First-principles data

AlCdInSe4 in #82
functional: DFT-r2SCAN
calculated largest spacing between adjacent energy levels near the Fermi level: 1.917 eV
calculated occupied-unoccupied gap: 1.917 eV